Crystal & Space group & Case & Theory & Remark & Result & experiment \\
\hline
HfTiTe$_4$ & - & neutral titanium vacancy defect (VTi) in a sheet, 36-atom cell & GGA-PBEsol & - & vertical distance between the top and bottom atoms 3.590 Å; mean radial shift ⟨Δr⟩ of the defect's first neighbours (negative if inward) -0.020 Å; maximum change in position of a host atom 0.312 Å & - \\
ZrMoSi & Fmmm & - & PET-OMat-S (machine-learned potential) & - & volume per atom 16.6 A^3/atom & - \\
tantalum (Ta) & - & (001) film, about 10 Å thick, with Fe for the outermost Ta & GGA-PBE & doubtful & maximum local spin moment 1.963 μB & - \\
ZrWC(11-20) surface & P3m1 & 6.2 Å film & GGA-PBEsol & - & E$_{surf}$ 2.93 J/m2 & - \\
Ti$_2$ZrCN$_2$(110) surface & I4mm & 6.6 Å film & PET-OMat-S (machine-learned potential) & - & E$_{surf}$ 1.22 J/m2 & - \\
TiO2 & P6222 & - & SevenNet-0 (machine-learned potential) & - & formation enthalpy -3.05 eV per atom & TiO2 (phase not stated): formation enthalpy = -944.7 kJ/mol (298 K) \\
Si$_2$Se$_3$S & Cm & - & PBE+D3(BJ) & - & ρ$_{calc}$ 3.439 g/cm3; avg. NN distance r$_{NN}$ 2.225 Å; lattice parameter along the a axis 11.13 Å; lattice constant b 5.754 Å; unit-cell parameter c 5.695 Å; ∠(a, c) of the conventional cell 120.5 degrees & - \\
Ge2SiC & P3m1 & (11-20) surface, 7.0 Å film & GGA-PBEsol & - & electron affinity 4.33 eV & - \\
ZrHfO$_4$ & P-4m2 & tantalum substituting for hafnium (TaHf), 1 in 4 & GGA-PBEsol & doubtful & energy of substitution 3.69 eV & - \\
beta-Si3N4 & P63/m & (0001) surface, 4.4 Å film & RPBE & doubtful: it includes the strain energy of another functional's geometry & E$_{surf}$ 2.56 J/m2 & Si3N4 (phase not stated): mean surface energy = 1.8 J/m² (clean powder) \\
Ti3Se4 & P63/m & neutral Ti vacancy, 28-atom cell, Se-rich & r²SCAN & doubtful: it includes the strain energy of another functional's geometry & E$_{form}$ -0.70 eV & - \\
Cs$_3$RbBr$_2$I$_2$ & R-3m & tellurium substituting for iodine (TeI), 1 in 8 & GGA-PBE & - & net spin magnetisation per cell 1 μB; maximum local spin moment 0.873 μB & - \\
InGaAs$_2$(11-20) surface & P3m1 & 8.4 Å film & PBE+D3(BJ) & doubtful: it includes the strain energy of another functional's geometry & E$_{surf}$ 0.58 J/m2 & - \\
Mn2Fe3 & - & (100) film, about 10 Å thick ({211} on the underlying cubic axes), with Co for the outermost Mn & LDA & - & DOS spin polarization near E$_F$ 2.99 %; maximum local spin moment 0.922 μB & - \\
ScGa$_2$AlN$_4$ & P3m1 & neutral aluminum-on-gallium antisite defect (AlGa) (site 1 of 2), 32-atom cell, from the pure elements & PET-OMat-S (machine-learned potential) & - & E$_{form}$ -1.81 eV & - \\
Pt2SiGe & Pmc21 & - & r²SCAN & doubtful: it includes the strain energy of another functional's geometry & formation enthalpy -0.57 eV per atom & - \\
CoNi$_3$B$_2$(110) surface & Fmm2 & 3.6 Å film & GGA-PBEsol & - & E$_{surf}$ 2.71 J/m2 & - \\
tungsten dioxide (WO$_2$) & P6$_3$/mmc & sheet, 2 layers & GGA-PBE & - & electron affinity 5.08 eV & - \\
GeSi$_2$C$_2$Sn(100) surface & I-4m2 & 6.9 Å film & GGA-PBEsol & - & mean density of states in a window of roughly ±0.2 eV centred on E$_F$ 0.225 states/eV per atom & - \\
TaAl & R-3m & - & GGA-PBE & - & mean density of states in a window of roughly ±0.4 eV centred on E$_F$ 0.702 states/eV per atom & - \\
tetragonal diiron boride(101) surface & I4/mcm & 6.4 Å film & LDA & - & net magnetization 1.41 μ_B/atom & - \\
LaRhSi$_3$ & I4mm & neutral rhodium-on-silicon antisite defect (RhSi) (5-fold site), 25-atom cell & GGA-PBEsol & - & mean density of states in a window of roughly ±0.4 eV centred on E$_F$ 0.346 states/eV per atom & - \\
Nb$_2$WMo$_2$(110) surface & C2/m & 8.5 Å film & LDA & - & electron work function 4.09 eV & - \\
CoNiSi2 & Pmc21 & (010) surface, 5.8 Å film & GGA-PBEsol & - & E$_{surf}$ 3.31 J/m2 & - \\
In$_2$CO & R3m & - & GGA-PBE & - & lattice parameter along the a axis 3.678 Å; unit-cell parameter c 17.54 Å & - \\
BaZn$_2$Sn$_2$(100) surface & P4/nmm & 7.1 Å film & GGA-PBEsol & - & avg. NN distance r$_{NN}$ 2.880 Å; film thickness t from the outermost nuclear positions 5.085 Å; smallest interatomic separation 2.647 Å & - \\
LiAg$_3$Cl$_4$(100) surface & C2/m & 6.4 Å film & GGA-PBE & - & avg. NN distance r$_{NN}$ 2.526 Å; film thickness t from the outermost nuclear positions 3.971 Å; smallest interatomic separation 2.476 Å & - \\
Sr$_2$CuO$_4$(001) surface & I4/mmm & 6.0 Å film & GGA-PBE & doubtful: it includes the strain energy of another functional's geometry & E$_{surf}$ 0.44 J/m2 & - \\
Mn$_2$Cu$_3$(100) surface & C2/m & 3.7 Å film & GGA-PBEsol & - & net magnetization 1.71 μ_B/atom & - \\
nickel phosphorus trisulfide (NiPS$_3$) & C2/m & sheet, 1 layer & LDA & not the ground state & electron work function 5.25 eV & - \\
Si2GeC & P63mc & N substituting for C, 1 in 8 & GGA-PBE & - & lattice parameter along the a axis 3.495 Å; unit-cell parameter c 11.81 Å; average bond length at the dopant site (4 nearest neighbors) 2.074 Å; relative change in mean atomic volume 0.765 % & - \\
ThAgPO & - & (100) film, about 8 Å thick (on the ordered crystal's own axes), with Sn for the outermost Th & GGA-PBEsol & - & avg. NN distance r$_{NN}$ 2.318 Å; vertical distance between the top and bottom atoms 5.979 Å; distance from a substituent to the closest unsubstituted atom of the slab 2.219 Å & - \\